Simulation summary

Calculations on Ir2Ru4MoW in Amm2 with PBEsol+DMFT yield a largest persistent d-electron local moment in the paramagnet of 0.093 μ_B and a maximum equal-time d-shell moment of 1.766 μ_B.

Calculations on the (001) surface of cadmium diarsenide in P41212 (15.4 Å film) with HSE06 yield a computed energy gap of 1.80 eV. As measured, bulk CdAs2 (I4122) has a band gap of 1.0 eV (298 K).

With r²SCAN+SOC, we obtain for the (001) surface of Pt8Nb in I4/mmm (7.8 Å film) (remark: doubtful: it includes the strain energy of another functional's geometry) a surface energy per unit area of 2.32 J m⁻².

With MS-B86bl, we obtain for SnFe2PbO6 in Pmn21 (remark: not the ground state; doubtful: it includes the strain energy of another functional's geometry) a heat of formation of -1.06 eV per atom.

With PET-OMat-S (machine-learned potential), we obtain for a neutral Ce vacancy (VCe) in AgCeAs2 in P4/nmm (32-atom cell, from the pure elements) an E_form of 4.12 eV.

With PBEsol, we obtain for the (100) surface of Sr2FeMoO6 in I4/m (11.0 Å film) a surface energy per unit area of 1.05 J m⁻².

Calculations on Ni5Co in Cmmm with r2SCAN yield a net magnetization of 0.93 μB/atom.

With HSE06, we obtain for a neutral N vacancy (site 1 of 8) in ScAlN2 in Pm (32-atom cell, from the pure elements) (remark: doubtful: it includes the strain energy of another functional's geometry) an E_form of 5.00 eV.

Calculations on Ti4Mg2CN in P-3m1 with LDA yield a density of states N(E) averaged over approximately EF ± 0.2 eV of 0.705 states/eV per atom.

Calculations on As incorporated on the Si sublattice (As_Si) (site 1 of 5) in Mo4VSi10 in I4/mmm (5% As) with PBEsol yield a density of states N(E) averaged over approximately EF ± 0.4 eV of 0.187 states/eV per atom.

With PBEsol, we obtain for the (11-20) surface of GaPd2La in R-3m (8.8 Å film) a surface energy per unit area of 1.26 J m⁻².

Calculations on the (10-10) surface of SnAuGd in P63mc (12.1 Å film) with PBEsol yield a density of states N(E) averaged over approximately EF ± 0.2 eV of 0.516 states/eV per atom, a spin polarization near the Fermi level of 16.05 % and a largest on-site spin moment of 7.019 μ_B.